Computed values

amorphous form of InGaZnO4, O atom (bonded to 2 Ga and 1 Zn at 1.85 to 1.93 Å), defect-free, quenched sample 5 by DFT (r2SCAN) (remark: such values missed their lab check; a learned potential made the glass) => quadrupole coupling C_Q of ¹⁷O 5.76 MHz, field-gradient asymmetry η 0.57
a-GaZnO (Ga:Zn = 1:2), O atom (bonded to 2 Ga and 2 Zn; 3.69 Å from the defect) at an O vacancy holding two H (charge +2; as one H on metal and a hydroxyl; the missing O was bonded to 1 Ga and 3 Zn; nearest metals Ga at 1.9 Å, Zn at 1.9 Å, Zn at 2.1 Å, Zn at 2.8 Å and Zn at 3.3 Å) by DFT (r2SCAN) (remark: such values missed their lab check; a learned potential made the glass) => quadrupole coupling C_Q of ¹⁷O 3.77 MHz, field-gradient asymmetry η 0.36
a-GaZnO (Ga:Zn = 2:1), O atom (bonded to 2 Ga and 1 Zn at 1.88 to 2.13 Å), defect-free, quenched sample 1 by DFT (r2SCAN) (remark: such values missed their lab check; a learned potential made the glass) => quadrupole coupling C_Q of ¹⁷O -3.85 MHz, field-gradient asymmetry η 0.73
amorphous In-Ga-Zn oxide (In:Ga:Zn = 10:1:1), O atom (bonded to 3 In and 1 Ga at 2.00 to 2.41 Å), defect-free, quenched sample 2 by HSE06 on r2SCAN geometries (remark: such values missed their lab check; a learned potential made the glass) => quadrupole coupling C_Q of ¹⁷O 2.85 MHz
amorphous phase of In-Ga-Zn-O with 4:2:3 cation stoichiometry, O atom (bonded to 2 In, 1 Ga and 1 Zn; 3.15 Å from the defect) at interstitial H (charge -1; as a hydroxyl; nearest metals In at 2.3 Å, Zn at 2.5 Å, In at 2.6 Å, Zn at 2.8 Å and In at 2.9 Å) by LAK on r2SCAN geometries (remark: such values missed their lab check; a learned potential made the glass; metals trap two of the electrons, and in HSE06 such forms are almost never as stable as charge +1; includes a lasting rearrangement of the glass) => quadrupole coupling C_Q of ¹⁷O 2.17 MHz
amorphous Ga-Zn oxide (Ga:Zn = 1:1), O atom (bonded to 2 Ga and 1 Zn; 3.27 Å from the defect) at an O vacancy holding one H (charge +1; as H on metal; the missing O was bonded to 1 Ga and 3 Zn; nearest metals Zn at 1.7 Å, Zn at 1.8 Å, Zn at 2.6 Å, Ga at 3.2 Å and Ga at 3.2 Å) by HSE06 on r2SCAN geometries (remark: such values missed their lab check; a learned potential made the glass; includes a lasting rearrangement of the glass) => quadrupole coupling C_Q of ¹⁷O 5.93 MHz